Calculated properties

Q: What does rev-vdW-DF2 give for Cu(cyclo[CH2CH2CHCHCH2CHCHCH])(hfac) adsorbed on Al/Cu-terminated η2-CuAl(001) (axes b < c < a) (hfac: hexafluoroacetylacetonate) (remark: close to its periodic image, so may depend on the cell's size)?
A: The shortest copper-copper bond from adsorbate to surface is 2.43 angstrom, the minimum adsorbate–surface Cu–Al distance is 2.50 angstrom, the minimum adsorbate–surface C–Al distance is 2.12 angstrom, the minimum adsorbate–surface O–Al distance is 1.77 angstrom, the longest C-C bond length in the adsorbate is 1.54 angstrom and the copper–carbon bond length in the adsorbate is 2.20 angstrom.